{"compound": "4H-SiC", "space_group": "P63mc", "system": "C on Si's site next to F on C's site, 4H polytype, charge 0, spin 1/2, on the hexagonal site of Si and the quasi-cubic site of C, about Cs symmetry, nucleus: Si with 4 C at 1.88 to 1.91 Å, 2.8 Å from the atom with the most spin, mean of 2 alike", "method": "r2SCAN on HSE06 geometries", "net unpaired spin inside the atomic Voronoi polyhedron [electrons]": 0.013}
{"compound": "ordered Hf0.5Zr0.5O2", "space_group": "Pc, no. 7", "system": "La–Si complex (LaZr–SiHf), polar orthorhombic phase, Hf and Zr in alternate (001) planes, charge 0, spin 1/2, about C1 symmetry, nucleus: Hf with 7 O at 1.99 to 2.25 Å, 1.99 Å from the atom with the most spin", "method": "r2SCAN on HSE06 geometries", "remark": "a lower, rearranged state exists", "net unpaired spin inside the atomic Voronoi polyhedron [electrons]": -0.014}